Relaxed structures from a DFT study of interstitial Ni at the threading edge (a-type) dislocation in GaN (P63mc)

They can include metastable forms and reference structures, such as a clean host or a free molecule. Learned potentials proposed many of the starting structures, and made any amorphous part.

The defect in the dipole's cell (Ga340N340Ni, charge +2, net moment 2 μB), relaxed in r2SCAN:
681
Lattice="27.1075 0 -0.0001 1.6682 27.6389 -0.0003 0 0 10.3674" pbc="T T T"
Ga 19.436 0.186 0.006
Ga 22.794 0.184 0.001
Ga 16.035 0.353 0.008
Ga 26.206 0.352 0
Ga 2.51 0.539 0
Ga 12.645 0.544 0.006
Ga 5.906 0.696 0.002
Ga 9.264 0.7 0.004
Ga 21.125 2.894 0
Ga 17.811 2.952 0.001
Ga 14.451 3.108 0.002
Ga 4.133 3.282 0
Ga 11.046 3.31 0.001
Ga 7.594 3.459 0.003
Ga 18.034 8.441 0.001
Ga 21.161 8.378 0
Ga 14.947 8.583 0.001
Ga 3.343 8.724 0
Ga 11.938 8.796 0
Ga 19.643 11.185 0.004
Ga 22.713 11.152 0.001
Ga 16.609 11.33 0.003
Ga 13.62 11.537 0
Ga 21.186 13.92 0.006
Ga 24.232 13.952 -0.001
Ga 18.175 14.072 0.007
Ga 15.194 14.292 0.004
Ga 12.218 14.515 0.002
Ga 9.181 14.641 -0.001
Ga 22.713 16.63 0.011
Ga 19.721 16.773 0.026
Ga 16.765 17.047 0.012
Ga 13.77 17.247 0.007
Ga 10.727 17.378 0.002
Ga 18.418 19.781 0.041
Ga 15.403 19.978 0.016
Ga 12.323 20.112 0.007
Ga 9.203 20.173 0.001
Ga 17.29 22.647 0.035
Ga 14.065 22.806 0.01
Ga 10.839 22.898 0.002
Ga 22.777 25.035 0.018
Ga 19.268 25.241 0.032
Ga 15.887 25.424 0.011
Ga 9.242 25.637 0.001
Ga 12.548 25.578 0.005
Ga 21.287 19.321 0.127
Ga 20.432 22.513 0.103
N 21.161 8.384 1.949
N 24.299 8.406 1.947
N 27.416 8.522 1.945
N 14.939 8.598 1.949
N 3.35 8.739 1.939
N 11.925 8.813 1.938
N 6.173 9.147 1.897
N 9.118 9.199 1.892
N 19.648 11.203 1.944
N 22.711 11.166 1.941
N 25.767 11.252 1.937
N 16.616 11.352 1.946
N 1.665 11.46 1.936
N 13.624 11.557 1.942
N 4.597 11.774 1.925
N 10.693 11.834 1.926
N 7.638 11.928 1.922
N 21.191 13.946 1.938
N 24.221 13.973 1.93
N 18.189 14.101 1.945
N 27.209 14.184 1.931
N 15.209 14.316 1.946
N 3.066 14.461 1.931
N 12.232 14.535 1.939
N 6.103 14.63 1.931
N 9.185 14.652 1.934
N 22.711 16.671 1.928
N 25.668 16.885 1.918
N 1.524 17.174 1.93
N 4.562 17.348 1.934
N 13.782 17.267 1.947
N 7.645 17.418 1.938
N 10.733 17.389 1.942
N 21.31 19.555 1.938
N 24.095 19.551 1.89
N 27.012 19.877 1.919
N 2.958 20.056 1.932
N 6.071 20.154 1.94
N 9.204 20.175 1.945
N 20.515 22.463 1.939
N 24.914 22.46 1.921
N 28.222 22.685 1.936
N 4.369 22.829 1.946
N 22.785 0.149 1.97
N 19.437 0.157 1.974
N 16.039 0.323 1.971
N 26.2 0.313 1.962
N 2.507 0.505 1.962
N 12.648 0.514 1.97
N 5.905 0.675 1.969
N 9.264 0.682 1.972
N 17.812 2.929 1.966
N 21.124 2.874 1.963
N 24.442 2.912 1.962
N 0.713 3.054 1.962
N 14.45 3.084 1.966
N 4.132 3.251 1.968
N 11.046 3.282 1.971
N 7.593 3.455 1.983
N 19.514 5.631 1.959
N 22.767 5.616 1.957
N 16.25 5.723 1.962
N 26.041 5.681 1.958
N 2.263 5.836 1.963
N 12.934 5.891 1.966
N 5.683 6.106 1.978
N 9.521 6.167 1.977
N 18.032 8.451 1.95
N 19.737 16.827 1.953
N 16.779 17.075 1.952
N 18.42 19.817 1.969
N 15.404 19.993 1.955
N 12.325 20.119 1.95
N 17.308 22.625 1.983
N 14.068 22.796 1.963
N 7.61 22.901 1.951
N 10.84 22.889 1.956
N 22.767 24.986 1.991
N 19.281 25.212 1.991
N 26.264 25.207 1.961
N 2.57 25.413 1.955
N 15.893 25.395 1.971
N 5.927 25.566 1.958
N 9.242 25.62 1.962
N 12.551 25.558 1.966
Ga 19.46 2.016 2.594
Ga 22.786 2.01 2.592
Ga 16.096 2.163 2.596
Ga 26.16 2.152 2.592
Ga 2.459 2.338 2.595
Ga 12.709 2.353 2.599
Ga 5.89 2.526 2.6
Ga 9.292 2.537 2.601
Ga 21.137 4.72 2.592
Ga 17.863 4.775 2.593
Ga 24.415 4.756 2.591
Ga 0.63 4.886 2.593
Ga 14.553 4.918 2.594
Ga 4.021 5.077 2.601
Ga 11.17 5.114 2.6
Ga 7.579 5.308 2.639
Ga 19.577 7.472 2.594
Ga 22.737 7.456 2.592
Ga 25.894 7.518 2.592
Ga 16.437 7.561 2.595
Ga 1.911 7.654 2.593
Ga 13.342 7.709 2.594
Ga 4.941 7.86 2.594
Ga 10.344 7.909 2.591
Ga 21.17 10.217 2.594
Ga 24.263 10.238 2.592
Ga 18.09 10.287 2.596
Ga 15.053 10.44 2.596
Ga 27.332 10.358 2.591
Ga 3.235 10.577 2.59
Ga 12.062 10.652 2.592
Ga 6.153 10.945 2.594
Ga 9.146 10.985 2.593
Ga 19.65 13.027 2.597
Ga 22.714 12.987 2.592
Ga 25.772 13.077 2.587
Ga 16.636 13.189 2.596
Ga 1.665 13.298 2.585
Ga 13.652 13.401 2.593
Ga 4.628 13.591 2.59
Ga 10.68 13.646 2.594
Ga 7.65 13.729 2.592
Ga 21.185 15.752 2.596
Ga 24.246 15.78 2.586
Ga 18.186 15.93 2.6
Ga 27.234 16.013 2.579
Ga 15.219 16.159 2.597
Ga 3.092 16.289 2.585
Ga 6.121 16.449 2.589
Ga 12.224 16.361 2.595
Ga 9.182 16.471 2.592
Ga 22.676 18.465 2.576
Ga 19.808 18.667 2.601
Ga 25.655 18.695 2.566
Ga 16.851 18.916 2.605
Ga 1.49 19.007 2.579
Ga 13.826 19.1 2.598
Ga 4.542 19.176 2.584
Ga 7.643 19.246 2.589
Ga 10.749 19.218 2.593
Ga 18.912 21.617 2.579
Ga 26.693 21.684 2.562
Ga 15.634 21.817 2.594
Ga 2.792 21.878 2.575
Ga 12.425 21.949 2.593
Ga 6.01 21.983 2.583
Ga 9.221 22.006 2.589
Ga 20.948 24.186 2.596
Ga 24.594 24.284 2.584
Ga 17.528 24.456 2.594
Ga 28.035 24.505 2.581
Ga 14.178 24.629 2.595
Ga 4.287 24.659 2.584
Ga 7.596 24.735 2.589
Ga 10.88 24.725 2.592
Ga 22.772 26.884 2.594
Ga 19.365 27.046 2.597
Ga 26.201 27.051 2.588
Ga 2.512 27.245 2.589
Ga 15.967 27.231 2.597
Ga 5.905 27.405 2.591
Ga 12.59 27.401 2.596
Ga 9.252 27.463 2.594
Ga 7.66 8.423 2.718
Ga 23.699 21.21 2.697
N 24.416 4.775 4.549
N 19.578 7.472 4.542
N 22.736 7.459 4.54
N 25.893 7.521 4.537
N 16.441 7.557 4.54
N 1.907 7.652 4.533
N 13.354 7.699 4.534
N 4.931 7.846 4.525
N 10.366 7.89 4.522
N 7.668 8.143 4.515
N 21.169 10.21 4.536
N 24.269 10.231 4.533
N 18.084 10.275 4.538
N 27.344 10.343 4.531
N 15.046 10.421 4.537
N 3.253 10.557 4.529
N 12.052 10.63 4.531
N 6.175 10.897 4.511
N 9.134 10.942 4.508
N 19.642 13.012 4.535
N 22.718 12.976 4.53
N 25.787 13.061 4.525
N 16.623 13.169 4.537
N 1.688 13.274 4.525
N 13.637 13.377 4.535
N 4.649 13.562 4.521
N 10.667 13.619 4.525
N 7.654 13.704 4.519
N 21.182 15.732 4.527
N 24.259 15.765 4.516
N 18.177 15.91 4.538
N 27.25 15.992 4.517
N 15.211 16.137 4.541
N 3.109 16.266 4.523
N 12.215 16.34 4.535
N 6.13 16.431 4.525
N 9.181 16.454 4.529
N 22.701 18.427 4.505
N 19.791 18.627 4.546
N 25.653 18.684 4.493
N 16.861 18.896 4.549
N 1.491 18.99 4.522
N 13.831 19.085 4.544
N 4.545 19.165 4.528
N 7.645 19.237 4.534
N 10.751 19.207 4.539
N 26.67 21.69 4.52
N 2.787 21.883 4.533
N 6.01 21.988 4.54
N 9.224 22.009 4.545
N 28.031 24.529 4.546
N 4.286 24.68 4.547
N 7.597 24.752 4.55
N 19.458 2.033 4.56
N 22.788 2.032 4.557
N 16.098 2.186 4.559
N 26.164 2.187 4.553
N 2.463 2.377 4.557
N 12.707 2.384 4.562
N 5.895 2.555 4.569
N 9.291 2.562 4.571
N 21.137 4.733 4.55
N 17.864 4.789 4.552
N 0.63 4.915 4.551
N 14.557 4.938 4.554
N 4.025 5.114 4.562
N 11.17 5.145 4.564
N 7.591 5.326 4.597
N 23.52 21.293 4.552
N 18.901 21.607 4.571
N 15.648 21.813 4.558
N 12.433 21.95 4.55
N 20.969 24.22 4.59
N 24.6 24.311 4.553
N 17.533 24.475 4.567
N 14.184 24.645 4.56
N 10.883 24.74 4.554
N 22.775 26.899 4.57
N 19.371 27.066 4.566
N 26.205 27.088 4.553
N 2.514 27.281 4.551
N 15.969 27.259 4.563
N 5.909 27.435 4.556
N 12.59 27.425 4.562
N 9.254 27.487 4.559
Ga 24.091 19.555 5.138
Ga 24.929 22.476 5.133
Ga 19.439 0.185 5.19
Ga 22.796 0.184 5.183
Ga 16.036 0.353 5.192
Ga 26.208 0.355 5.182
Ga 2.511 0.54 5.183
Ga 12.645 0.543 5.189
Ga 5.907 0.696 5.185
Ga 9.264 0.7 5.187
Ga 21.126 2.894 5.183
Ga 24.446 2.939 5.181
Ga 17.812 2.952 5.185
Ga 0.714 3.087 5.182
Ga 14.451 3.109 5.186
Ga 4.133 3.283 5.184
Ga 11.046 3.31 5.185
Ga 7.594 3.459 5.187
Ga 19.517 5.639 5.182
Ga 22.766 5.626 5.181
Ga 16.256 5.73 5.181
Ga 26.037 5.694 5.179
Ga 2.256 5.847 5.177
Ga 12.944 5.895 5.177
Ga 5.686 6.116 5.176
Ga 9.514 6.178 5.173
Ga 18.035 8.442 5.184
Ga 21.161 8.379 5.183
Ga 24.298 8.401 5.182
Ga 27.412 8.512 5.182
Ga 14.948 8.583 5.185
Ga 3.343 8.724 5.183
Ga 11.938 8.796 5.184
Ga 6.207 9.104 5.173
Ga 9.096 9.157 5.17
Ga 19.643 11.187 5.187
Ga 22.713 11.153 5.184
Ga 25.775 11.237 5.181
Ga 16.61 11.332 5.187
Ga 1.676 11.441 5.179
Ga 13.62 11.537 5.184
Ga 4.617 11.753 5.178
Ga 10.68 11.813 5.181
Ga 7.642 11.913 5.18
Ga 21.188 13.923 5.189
Ga 24.233 13.953 5.182
Ga 18.177 14.076 5.191
Ga 27.229 14.163 5.175
Ga 15.195 14.293 5.187
Ga 3.088 14.44 5.177
Ga 12.218 14.515 5.185
Ga 6.114 14.618 5.18
Ga 9.182 14.641 5.183
Ga 22.718 16.637 5.183
Ga 19.73 16.782 5.195
Ga 25.687 16.869 5.17
Ga 16.768 17.05 5.195
Ga 1.543 17.152 5.173
Ga 13.772 17.247 5.191
Ga 4.573 17.336 5.178
Ga 7.649 17.411 5.182
Ga 10.728 17.378 5.186
Ga 18.43 19.788 5.21
Ga 27.009 19.863 5.163
Ga 2.961 20.049 5.174
Ga 15.409 19.977 5.198
Ga 12.326 20.112 5.19
Ga 6.073 20.152 5.18
Ga 9.205 20.173 5.184
Ga 17.3 22.648 5.192
Ga 28.225 22.696 5.161
Ga 4.373 22.842 5.175
Ga 14.07 22.805 5.19
Ga 7.612 22.911 5.181
Ga 10.842 22.898 5.185
Ga 22.793 25.027 5.197
Ga 19.266 25.244 5.197
Ga 26.278 25.254 5.18
Ga 2.576 25.448 5.179
Ga 15.888 25.424 5.193
Ga 5.93 25.59 5.181
Ga 9.243 25.637 5.185
Ga 12.55 25.577 5.188
Ga 21.318 19.341 5.347
Ga 20.437 22.528 5.318
N 26.205 0.319 7.146
N 2.509 0.508 7.146
N 17.812 2.927 7.15
N 21.124 2.872 7.147
N 24.443 2.912 7.146
N 0.714 3.057 7.146
N 19.514 5.63 7.142
N 22.766 5.616 7.141
N 16.25 5.722 7.145
N 26.041 5.682 7.142
N 2.264 5.837 7.147
N 12.935 5.89 7.15
N 21.161 8.384 7.133
N 24.299 8.406 7.131
N 18.032 8.452 7.134
N 27.416 8.522 7.129
N 14.94 8.599 7.133
N 3.351 8.738 7.122
N 11.925 8.813 7.121
N 6.174 9.147 7.081
N 9.118 9.198 7.075
N 19.648 11.205 7.128
N 22.711 11.168 7.124
N 25.766 11.253 7.121
N 16.618 11.354 7.13
N 1.667 11.458 7.12
N 13.625 11.557 7.126
N 4.597 11.774 7.109
N 10.693 11.834 7.11
N 7.639 11.927 7.106
N 21.192 13.951 7.122
N 24.219 13.977 7.114
N 18.194 14.107 7.129
N 27.212 14.178 7.113
N 15.21 14.317 7.129
N 3.067 14.46 7.114
N 12.233 14.534 7.122
N 6.104 14.629 7.115
N 9.186 14.652 7.118
N 22.705 16.685 7.102
N 19.75 16.841 7.125
N 25.679 16.871 7.103
N 16.782 17.074 7.136
N 1.528 17.171 7.113
N 4.564 17.347 7.117
N 13.784 17.267 7.131
N 7.647 17.418 7.122
N 10.734 17.389 7.126
N 24.141 19.494 7.051
N 18.416 19.81 7.139
N 27.029 19.879 7.105
N 15.404 19.994 7.139
N 2.969 20.057 7.116
N 12.325 20.119 7.133
N 6.075 20.154 7.124
N 9.206 20.175 7.129
N 25.061 22.51 7.085
N 17.292 22.636 7.146
N 28.264 22.696 7.117
N 4.383 22.832 7.129
N 14.064 22.798 7.144
N 7.614 22.902 7.135
N 10.84 22.89 7.14
N 26.278 25.224 7.146
N 2.577 25.42 7.138
N 5.93 25.569 7.142
N 9.243 25.621 7.146
N 12.551 25.559 7.149
N 19.438 0.149 7.159
N 22.788 0.15 7.153
N 16.043 0.315 7.155
N 12.649 0.513 7.153
N 5.906 0.677 7.153
N 9.264 0.683 7.156
N 14.452 3.081 7.15
N 4.133 3.252 7.152
N 11.046 3.282 7.155
N 7.593 3.456 7.167
N 5.684 6.107 7.161
N 9.521 6.167 7.16
N 21.321 19.628 7.203
N 20.543 22.403 7.211
N 22.779 24.98 7.17
N 19.288 25.188 7.16
N 15.893 25.395 7.155
Ga 19.46 2.013 7.778
Ga 22.786 2.011 7.775
Ga 16.099 2.159 7.78
Ga 26.162 2.155 7.776
Ga 2.46 2.34 7.779
Ga 12.709 2.352 7.782
Ga 5.891 2.527 7.784
Ga 9.293 2.537 7.785
Ga 21.136 4.719 7.776
Ga 17.863 4.773 7.777
Ga 24.415 4.756 7.775
Ga 0.63 4.887 7.777
Ga 14.554 4.916 7.778
Ga 4.021 5.078 7.785
Ga 11.17 5.114 7.784
Ga 7.58 5.308 7.823
Ga 19.577 7.472 7.778
Ga 22.736 7.456 7.776
Ga 25.894 7.518 7.776
Ga 16.437 7.561 7.778
Ga 1.911 7.655 7.777
Ga 13.343 7.709 7.778
Ga 4.941 7.86 7.778
Ga 10.345 7.909 7.775
Ga 21.17 10.217 7.778
Ga 24.263 10.239 7.776
Ga 18.09 10.288 7.78
Ga 15.055 10.441 7.779
Ga 27.332 10.358 7.774
Ga 3.236 10.576 7.774
Ga 12.063 10.652 7.776
Ga 6.154 10.944 7.777
Ga 9.147 10.985 7.777
Ga 19.652 13.029 7.781
Ga 22.714 12.987 7.776
Ga 25.77 13.078 7.771
Ga 16.639 13.192 7.78
Ga 1.667 13.294 7.769
Ga 13.653 13.401 7.777
Ga 4.629 13.59 7.773
Ga 10.681 13.646 7.777
Ga 7.651 13.729 7.776
Ga 21.188 15.755 7.783
Ga 24.244 15.783 7.768
Ga 18.194 15.934 7.783
Ga 27.242 16.002 7.765
Ga 15.22 16.157 7.781
Ga 3.096 16.287 7.768
Ga 6.123 16.448 7.773
Ga 12.225 16.361 7.779
Ga 9.184 16.471 7.776
Ga 22.717 18.461 7.775
Ga 19.782 18.655 7.796
Ga 25.692 18.672 7.759
Ga 16.843 18.91 7.791
Ga 1.505 19.004 7.762
Ga 13.824 19.1 7.782
Ga 4.549 19.175 7.768
Ga 7.645 19.245 7.773
Ga 10.75 19.218 7.777
Ga 23.92 21.207 7.754
Ga 18.805 21.604 7.787
Ga 26.764 21.694 7.759
Ga 15.619 21.819 7.78
Ga 2.814 21.881 7.762
Ga 12.422 21.949 7.777
Ga 6.018 21.984 7.768
Ga 9.222 22.006 7.773
Ga 20.954 24.237 7.791
Ga 24.621 24.294 7.772
Ga 17.519 24.459 7.785
Ga 28.046 24.513 7.764
Ga 14.175 24.63 7.78
Ga 4.292 24.661 7.768
Ga 7.597 24.736 7.772
Ga 10.88 24.726 7.776
Ga 22.78 26.886 7.778
Ga 19.366 27.036 7.78
Ga 26.208 27.06 7.774
Ga 2.515 27.249 7.773
Ga 15.966 27.232 7.782
Ga 5.907 27.407 7.775
Ga 12.59 27.401 7.78
Ga 9.253 27.464 7.778
Ga 7.66 8.423 7.901
Ni 21.669 21.295 8.336
N 23.451 21.27 9.601
N 19.457 2.033 9.743
N 22.789 2.032 9.74
N 16.097 2.186 9.742
N 26.163 2.185 9.737
N 2.463 2.376 9.741
N 12.707 2.384 9.746
N 21.137 4.732 9.734
N 17.864 4.789 9.736
N 24.416 4.775 9.733
N 0.63 4.914 9.735
N 14.557 4.938 9.737
N 4.025 5.113 9.746
N 11.17 5.145 9.747
N 19.578 7.471 9.725
N 22.736 7.458 9.724
N 25.893 7.521 9.721
N 16.441 7.556 9.724
N 1.907 7.652 9.716
N 13.353 7.699 9.718
N 4.931 7.846 9.709
N 10.365 7.89 9.706
N 7.668 8.143 9.699
N 21.169 10.209 9.72
N 24.269 10.231 9.717
N 18.083 10.274 9.721
N 27.343 10.343 9.714
N 15.045 10.42 9.72
N 3.252 10.557 9.713
N 12.051 10.63 9.715
N 6.174 10.898 9.695
N 9.134 10.942 9.692
N 19.64 13.01 9.718
N 22.717 12.975 9.713
N 25.787 13.061 9.708
N 16.621 13.166 9.72
N 1.686 13.276 9.709
N 13.636 13.376 9.719
N 4.648 13.563 9.705
N 10.666 13.619 9.708
N 7.653 13.704 9.703
N 21.177 15.73 9.713
N 24.254 15.762 9.698
N 18.172 15.903 9.72
N 27.244 15.997 9.703
N 15.208 16.134 9.724
N 3.106 16.268 9.707
N 12.214 16.34 9.718
N 6.128 16.431 9.709
N 9.179 16.454 9.713
N 22.702 18.407 9.678
N 19.751 18.6 9.711
N 25.628 18.696 9.688
N 16.849 18.893 9.733
N 1.481 18.991 9.705
N 13.825 19.085 9.728
N 4.54 19.165 9.713
N 7.642 19.237 9.718
N 10.748 19.207 9.722
N 18.844 21.597 9.744
N 26.627 21.69 9.718
N 15.639 21.816 9.742
N 2.773 21.882 9.721
N 6.005 21.988 9.725
N 9.221 22.009 9.729
N 12.429 21.95 9.734
N 24.583 24.301 9.74
N 28.025 24.525 9.729
N 14.182 24.646 9.744
N 4.283 24.679 9.731
N 10.882 24.74 9.738
N 7.596 24.752 9.734
N 19.368 27.062 9.747
N 26.202 27.083 9.74
N 2.512 27.279 9.736
N 15.967 27.259 9.746
N 5.908 27.434 9.74
N 12.59 27.425 9.745
N 9.253 27.487 9.743
N 5.894 2.555 9.753
N 9.291 2.562 9.754
N 7.59 5.326 9.781
N 20.968 24.246 9.752
N 17.532 24.473 9.754
N 22.776 26.903 9.752
Ga 24.052 19.56 10.337
Ga 24.854 22.464 10.329
Ga 24.446 2.939 10.365
Ga 0.714 3.086 10.366
Ga 19.517 5.639 10.366
Ga 22.766 5.626 10.364
Ga 16.256 5.73 10.364
Ga 26.037 5.694 10.363
Ga 2.256 5.846 10.361
Ga 12.944 5.895 10.361
Ga 5.685 6.116 10.36
Ga 9.514 6.178 10.357
Ga 24.298 8.4 10.365
Ga 27.412 8.512 10.365
Ga 6.206 9.104 10.357
Ga 9.095 9.157 10.353
Ga 25.775 11.237 10.365
Ga 1.675 11.442 10.363
Ga 4.616 11.753 10.362
Ga 10.68 11.813 10.365
Ga 7.642 11.913 10.364
Ga 27.226 14.165 10.36
Ga 3.087 14.441 10.361
Ga 6.114 14.618 10.364
Ga 25.677 16.873 10.355
Ga 1.539 17.154 10.358
Ga 4.571 17.336 10.362
Ga 7.647 17.411 10.366
Ga 26.996 19.862 10.351
Ga 2.953 20.048 10.359
Ga 6.07 20.152 10.364
Ga 28.203 22.694 10.353
Ga 4.365 22.841 10.36
Ga 7.609 22.911 10.365
Ga 26.271 25.246 10.365
Ga 2.572 25.445 10.363
Ga 5.928 25.588 10.365
